At the DFT-r2SCAN level, CaAg4In (F-43m) shows a ΔHf of -0.23 eV per atom.
At the r2SCAN+rVV10 level, C13H16Ru (P-1) shows a ΔHf of -0.01 eV per atom.
According to r2SCAN+U, ferrous dihydrogen pyrophosphate (FeH2P2O7) (C2/c) has a ΔHf of -2.02 eV per atom.
According to r2SCAN+U, Sr2MnMoO6 (C2/c) has a ΔHf of -2.65 eV per atom.
According to DFT-r2SCAN, EuMg2FeH8 (P-3m1) has a ΔHf of -0.43 eV per atom.
At the DFT-r2SCAN level, Fe5RhIr6 (Cmmm) shows a ΔHf of -0.14 eV per atom.
According to DFT-r2SCAN, RhZnIn (Cmcm) has a ΔHf of -0.40 eV per atom.
According to r2SCAN+U, SrCuW2O8 (P-1) has a ΔHf of -2.24 eV per atom.
According to r2SCAN+rVV10, NaLi2IrCl8 (P-1) has a ΔHf of -1.29 eV per atom.
According to DFT-r2SCAN, Sr2Zn6Si3 (P-62m) has a ΔHf of -0.32 eV per atom.
According to DFT-r2SCAN, orthorhombic dichromium boride has a ΔHf of -0.22 eV per atom.
At the r2SCAN+rVV10 level, Ga2AsSe4 (P4/nnc) shows a ΔHf of -0.49 eV per atom.